Calculated properties

formula & space group & functional & remark & ω$_{max}$(Γ) [cm^-1] \\
\hline
CoMnP$_2$O$_7$ & P1, triclinic & r2SCAN+U & without LO-TO splitting & 1109 \\
tetragonal Rh$_2$CoSb & - & r²SCAN & has imaginary modes; without LO-TO splitting & 224 \\
Sr$_2$LaNbN$_4$ & Pmn2$_1$, orthorhombic & r²SCAN & without LO-TO splitting & 766 \\
Y4O4Se3 & Amm2 & r²SCAN & without LO-TO splitting & 527 \\
Gd3ZnAlS7 & P63 & r²SCAN & without LO-TO splitting & 466 \\
Er$_2$SiO$_4$Se & Pbcm, orthorhombic & r²SCAN & without LO-TO splitting & 983 \\
Ba$_3$CaRu$_2$O$_9$ & P$\bar{3}$m1, trigonal & r²SCAN & without LO-TO splitting & 778 \\
SbSe & P$\bar{3}$m1, trigonal & r2SCAN+rVV10 & without LO-TO splitting & 203 \\